First-principles data

B4 zinc oxide, vacancy–sodium defect pair (VO–NaZn), charge 0, spin 1/2, about Cs symmetry, nucleus: Zn with 3 O at 1.93 to 1.94 Å, with the most spin, mean of 2 alike
functional: DD-PBE0 on HSE06 geometries
remark: this charge is never the stable one; the isotropic part lacks core polarization
isotropic ⁶⁷Zn hyperfine coupling a: 107 MHz
axial ⁶⁷Zn hyperfine coupling b (A∥ = a + 2b): 6.87 MHz

Ru(10-10) without adsorbates, recoil ejection of Ru from the surface, kick 50° from the outward normal at a random open azimuth to the outermost Ru, which has 8 Ru–Ru bonds to the surface, 0.92 nm² cell at 0 K
functional: PBEsol on r²SCAN geometries
remark: the same calculation in r2SCAN missed its lab check on differences between elements' cohesive energies
frozen-atom removal energy (to take neutral Ru far away with every atom frozen): 9.28 eV

aqueous oxidation of the Si-Si bond of Si(OH)3-SiH2PH2 (a cluster model of phosphorus-doped silicon) by HO2⁻, extra explicit H2O: 3, etchant: 1 mol/L, reaction type: multistep oxidation
functional: B3LYP-D4/C-PCM
remark: this method missed its lab check
Gibbs energy rise at 25 °C (between the two points that set ωB97M-V's barrier): 42.9 kJ/mol

the gas-phase ligand exchange MoI4 + Zn(C2H5)2 → Mo(C2H5)I3 + Zn(C2H5)I
functional: ωB97M-V//ωB97X-D3(BJ)
remark: not checked against measurements
reaction enthalpy at 298 K: -74.0 kJ/mol
Gibbs energy of reaction at 100 °C and 1 bar: -78.1 kJ/mol
Gibbs energy of reaction at 200 °C and 1 bar: -79.9 kJ/mol
Gibbs energy of reaction at 300 °C and 1 bar: -81.9 kJ/mol
Gibbs energy of reaction at 400 °C and 1 bar: -84.0 kJ/mol

amorphous In2O3, O atom (bonded to 4 In; to 3 In without the defect; 3.02 Å from the defect) at interstitial H (charge -1; as a hydroxyl; nearest metals In at 2.6 Å, In at 2.7 Å, In at 2.8 Å, In at 2.8 Å and In at 2.9 Å)
functional: LAK on r²SCAN geometries
remark: such values missed their lab check; a learned potential made the glass; metals trap two of the electrons, and in HSE06 such forms are almost never as stable as charge +1; includes a lasting rearrangement of the glass
quadrupole coupling C_Q of ¹⁷O: 1.15 MHz

rutile-structured TiO2 with 2 scandium substituted for titanium and 1 missing oxygen atom per 8 formula units, most stable configuration found, (101)-oriented film pseudomorphic on SnO2, P1 symmetry, axes of the ideal rutile cell
functional: LDA
remark: not checked against measurements; the film keeps a shear from its dopants' order; undoped rutile TiO2 comes out much too soft; includes local shifts around the defects
ionic polarization from formal charges: 7.4 μC/cm²

Al-site-doped AlN (P63mc, [Sc]/([Sc]+[Al]) = 2.78%, N_Sc = 1.3×10²¹ cm⁻³), non-SOC calculation, ordered array of neutral impurities, host at its undoped r2SCAN lattice constants
functional: r²SCAN
remark: the same calculation in HSE06 missed its lab check
calculated change in the band gap on doping (between the host-like band edges): 0.056 eV

adsorbate-free α-quartz SiO2(0001) closed by ≡Si-O-Si≡ bridges, band of the antisymmetric C-H stretch of CH3 bonded to N (the higher in wavenumber of 2 such; one mode per cell) at the reacting site after the step SiMe3(NMe2) → SiMe3* + NMe2*, computational cell 1.4 nm² in area
functional: r²SCAN+rVV10
remark: the product may have lower forms
mean length of the stretching bonds: 1.088 Å
Cartesian force constant between the bond's two atoms (along the bond): 30.7 eV/Å²

rutile GeO2 (P42/mnm) doped with Ce on 4.17% of the Ge sites (1.5×10²¹ cm⁻³), periodic array of neutral dopants, undoped r2SCAN lattice, site symmetry mmm, no SOC
functional: HSE06 on r²SCAN geometries
remark: not checked against measurements; another form is close in energy, and other methods may prefer it
shift of the valence band edge on doping (aligned at the host's cores): 0.015 eV
spectral weight kept by the valence band edge: 95 %
share of the valence band edge on Ce: 0.0 %
shift of the conduction band edge on doping (aligned at the host's cores): 0.275 eV
spectral weight kept by the conduction band edge: 89 %
share of the conduction band edge on Ce: 0.2 %

a Si dangling bond (backed by three O) near the interface of SiO2 on Si(001), 3.1 Å into the amorphous SiO2 from interface 1, total charge 0, reaction: Si-F + H2O → Si-OH + HF
functional: r²SCAN
remark: one path at one site in one model; not checked against measurements
forward barrier: 1.46 eV
reverse barrier: 1.04 eV
reaction energy (final less initial state): 0.42 eV

zirconium carbide (ZrC) (No. 225), Hf in solid solution, rich limits from the elemental reference phases or the onset of spontaneous vacancy formation, neglecting secondary compound phases
functional: PBEsol on r²SCAN geometries
remark: the same calculation in r2SCAN missed its lab check; this route is in doubt
equilibrium activation energy of diffusion by Zr vacancies, from its most stable site (Zr-rich): 12.37 eV
equilibrium activation energy of diffusion by Zr vacancies, from its most stable site (C-rich): 11.41 eV

gaseous VCpF, name: (cyclopentadienyl)fluorovanadium
functional: PBE0-D3(BJ)//ωB97X-D3(BJ)
remark: not checked against measurements; a ground state's spin is unsure; the ion is at best metastable
anion vertical detachment energy: 0.38 eV

(CH3)3CNH2 on NH/Ir(111) at a precoverage of 7.8 NH/nm², slab area 1.03 × 10⁻¹⁴ cm² per cell
functional: rev-vdW-DF2
remark: this method missed its lab check on clean surfaces; the layer has a lower arrangement that the search missed
adsorption energy (negative if bound): -0.63 eV

tungsten carbide (WC) (No. 187), random substitution of tungsten by copper, 2.9 defects per 100 lattice sites, i.e. 6% of the W sublattice
functional: LDA on PBEsol geometries
density of states at the Fermi level: 0.22 states/(eV atom)

a single Cu adatom on Pt(111) with a quarter monolayer of S
functional: GGA-PBEsol
remark: the same calculation in r2SCAN+rVV10 missed its lab check on metal adatoms; the added element's arrangement is assumed
adsorption energy from the free atom (negative if bound): -3.077 eV

anatase TiO2 co-doped with 1 Zn and 2 Sb on Ti sites per 16 formula units, minimum-energy configuration among those examined, no residual stress, sp. gr. C2, anatase parent-cell axes (a ≤ b), monodomain at constant strain and 0 K
functional: GGA-PBEsol
remark: the same calculation in r2SCAN+rVV10 missed its lab check
permittivity between fields of ±1 MV/cm (along b): 49.5
polarization induced by 1 MV/cm (along b, in the stiffer sense): 4.29 μC/cm²
energy density stored at 1 MV/cm (along b, in the stiffer sense): 2.12 J/cm³
polarization induced by 1 MV/cm (along b, in the softer sense): 4.30 μC/cm²
energy density stored at 1 MV/cm (along b, in the softer sense): 2.13 J/cm³

uncovered (110) face of tungsten, C atom (bonded to 2 H, O and C; one of 4 alike) of intact adsorbed Si(OEt)4, surface coverage 0.88 nm⁻²
functional: r²SCAN on r²SCAN+rVV10 geometries
remark: partly dissociated, with a bond stretched by over 18%; at best metastable, as a reacted form is lower
Bader charge of C (ground state): 0.50 e
Bader charge of C (with the core hole, counting its charge): -0.63 e
adsorbate's gain of Bader electrons with the core hole (which overstates the charge transfer): 0.55
range of the initial-state C 1s shifts over the like atoms (highest less lowest): 0.23 eV

hydroxylated m-HfO2(-111) with terminal and bridging OH coverages of 2.3 and 2.3 nm⁻², N atom (in C6H16HfN2; bonded to 2 C and Hf) of the adsorbed product of the step O-H* + O-Hf(NEtMe)3* → (O)2Hf(NEtMe)2* + HNEtMe (earlier: Hf(NEtMe)4 binds at O-H and loses NEtMe as HNEtMe), surface coverage 0.76 nm⁻²
functional: r²SCAN ΔSCF on r²SCAN+rVV10 geometries
remark: not checked against measurements; the product may have lower forms
core-level N 1s binding-energy shift (relative to N bonded to 2 C and Hf in gaseous Hf(NEtMe)4): -0.13 eV

magnesium aluminate spinel (No. 227), aluminum-site antimony (SbAl)
functional: HSE
remark: a charge may not be stable; the host's gap may be too narrow
transition level above valence band (-2/-3): 6.76 eV
transition level below conduction band (-2/-3): 0.42 eV
transition level above valence band (-3/-4): 6.87 eV
transition level below conduction band (-3/-4): 0.31 eV

(0001) surface of fluorinated α-Al2O3, 10.2 F atoms/nm², ligand transfer F* + Zn(C2H5)2 → C2H5* + ZnF(C2H5), which hands C2H5 to a top Al atom (originally bonded to 2 O and 2 F), periodic surface cell, 1.37 nm² in area
functional: RPBE//r²SCAN+rVV10
remark: r2SCAN+rVV10 missed its lab check on barriers; a more strongly bound state lies off this path; the starting site has a lower form
overall barrier (largest rise from any state to a later one, desorption included): 0.57 eV

amorphous ZrSiO4, one triplet O2 molecule, at one cell's bottleneck, in a ring of 2 Zr, 3 Si and 5 O atoms, centred 1.89 Å from the nearest atom of the undisturbed glass, closest contact O to O 2.21 Å
functional: rev-vdW-DF2 on r²SCAN+rVV10 geometries
remark: not checked against measurements; a learned potential made the glass; the search can miss sites where the gas takes an electron or reacts
barrier to permeation (highest point of the easiest path through the glass, relative to the free gas): 2.12 eV
barrier to diffusion (highest point of the easiest path through the glass, relative to the lowest site): 1.81 eV

cobalt disilicide (CoSi2) (No. 225), random substitution of cobalt by chlorine, 2.9 defects per 100 lattice sites, i.e. 9% of the Co sublattice
functional: GGA-PBEsol
remark: many defects may have changed form on relaxing
density of states at the Fermi level: 0.24 states/(eV atom)

monoclinic gallium oxide, gallium-site beryllium (BeGa), 4-fold O-coordinated Ga site, mean distance 1.84 Å, total magnetic moment 1 μB for q = 0 and 0 μB for q = -1
functional: HISS
remark: such values missed their lab check
emission width at 0 K (electron capture at charge 0): 0.62 eV

hydroxylated rutile SnO2(110) with terminal OH at 4.7 nm⁻² and bridging OH at 4.7 nm⁻², reaction O-H* + Sn(tBu)(NMe2)3 → O-Sn(tBu)(NMe2)2* + HNMe2 (first ligand exchange), slab model with a 1.29 nm² lateral cell
functional: r²SCAN+rVV10
remark: not checked against measurements; sensitive to the slab's thickness
adsorption energy before reaction (negative if bound): -1.08 eV
reaction energy (from the separated reactants to the separated products): -0.88 eV
reaction energy (from the separated reactants to the separated products, at the best site found): -1.27 eV
reaction energy (from the separated reactants to the adsorbed products, before desorption): -1.80 eV
desorption energy of the gaseous product: 0.92 eV

rock salt ZnO with Sn on 2.08% of the cation sites and compensating vacancies on 2.08% of the cation sites, stress-free, one quasi-random Zn46SnO48 cell
functional: r²SCAN+rVV10
remark: the same calculation in HSE06 missed its lab check
calculated band gap (counting any defect levels): 1.49 eV

wurtzite aluminum nitride (No. 186), aluminum-site beryllium (BeAl), charge -1, atom: Al with 4 N at 1.86 to 1.93 Å, 3.0 Å from the defect
functional: r²SCAN ΔSCF
remark: such values missed their lab check, which had only other elements
core-level Al 2p binding-energy shift (relative to the perfect crystal): -0.59 eV
initial-state part of the Al 2p shift (relative to the perfect crystal): -0.58 eV
final-state (screening) part of the Al 2p shift (relative to the perfect crystal): -0.01 eV

bare cubic TaN(100), distorted, C atom (bonded to F and 2 C, and to Ta of the surface) of intact adsorbed hexafluorobutadiene, coverage 0.65 per nm²
functional: r²SCAN on r²SCAN+rVV10 geometries
remark: the thin slab distorts; the surface is metastable, as it has a lower form; at best metastable, as a reacted form is lower
Bader charge of C (ground state): 0.42 e
Bader charge of C (with the core hole, counting its charge): -0.51 e
adsorbate's gain of Bader electrons with the core hole (which overstates the charge transfer): 0.85

interstitial-type B defect near the boundary of a SiO2 layer on Si3N4, 1.1 Å into the amorphous Si3N4 from interface 2, bonded to 1 N + 2 O at charge +3, bonded to 1 N + 1 O + 1 Si at charge -1
functional: HSE
remark: one site in one model; includes a wider rearrangement of the stack; not converged with the cell's size; this method missed its lab check
effective correlation energy U (charge 0): -1.82 eV

niobium disilicide (NbSi2) (No. 180), interstitial oxygen (O_i) diffusion, (001) in-plane diffusion, highest-lying saddle configuration, oxygen neighboured by 2 Si and 2 Nb
functional: r²SCAN
shortest O-Si distance: 1.69 Å
shortest O-Nb distance: 2.07 Å
distance of O from the nearest ideal Si site: 1.45 Å
length of O's hop: 0.57 Å

amorphous In-Zn oxide (In:Zn = 1:1), In atom (with a share of the trapped electrons; neighbours O at 2.07, 2.15, 2.31 and 2.58 Å; nearest metal In at 2.67 Å; 2.65 Å from the defect) at interstitial H (charge -1; as a hydroxyl; nearest metals In at 2.6 Å, Zn at 2.6 Å, In at 2.6 Å, In at 2.9 Å and Zn at 2.9 Å)
functional: r²SCAN ΔSCF
remark: not checked against measurements; a learned potential made the glass; metals trap two of the electrons, and in HSE06 such forms are almost never as stable as charge +1; includes a lasting rearrangement of the glass; without the cell's charged background, about 0.2 eV higher per unit of positive charge
core-level In 3d binding-energy shift (relative to its element's mean in the defect-free film): -0.03 eV

atomic N adsorbed on Mo(110) precovered with 1.1 PhMe per nm², 1.75 nm² cell
functional: rev-vdW-DF2
remark: this method missed its lab check on clean surfaces; the clean surface's cell may differ in width
change in adsorption energy from the clean surface (positive if weaker): -0.05 eV

TiSi2O6 (amorphous), one CH4 molecule, at one cell's bottleneck, in a ring of 1 Ti, 5 Si and 6 O atoms, centred 1.81 Å from the nearest atom of the undisturbed glass, closest contact H to O 2.07 Å
functional: transition-state theory on r²SCAN+rVV10
remark: not checked against measurements; a learned potential made the glass; uncertain by an order of magnitude or more; a real film may be far more permeable
log10 of the permeability in mol/(m s Pa) (that cell's, dilute gas, 25 °C): -49.2
log10 of the permeability in mol/(m s Pa) (that cell's, dilute gas, 200 °C): -36.8
log10 of the permeability in mol/(m s Pa) (that cell's, dilute gas, 400 °C): -30.5
log10 of the permeability in mol/(m s Pa) (that cell's, dilute gas, 900 °C): -24.1